According to r2SCAN+DMFT at 600 K with a fixed double counting, CoPt (space group I41/amd) (double counting: fixed, bands: r2scan, kelvin: 600) has a resistivity's change with a tenth of the assumed scattering rate of 25 % and a paramagnet's electronic thermal conductivity at 600 K by DMFT of 37.6 W/(m K).